Calculated properties

crystal  system  theory  remark  initial-state In 1s binding energy relative to the average for indium in the defect-free film [eV]  initial-state indium 1s core-electron binding energy minus that of the same atom without the defect [eV]
glassy InGaZnO4  In atom (bonded to 4 O and 1 H; to 5 O without the defect; 2.00 Å from the defect) at interstitial H (charge -1; as H on metal; nearest metals Ga at 1.8 Å, In at 2.0 Å, Zn at 2.3 Å, Ga at 2.9 Å and In at 3.2 Å)  DFT-r2SCAN  not checked against measurements; a learned potential made the glass; usually not the lowest form at this charge; includes a lasting rearrangement of the glass; without the cell's charged background, about 0.2 eV higher per unit of positive charge; with the core hole its sign may differ  0.36  -0.37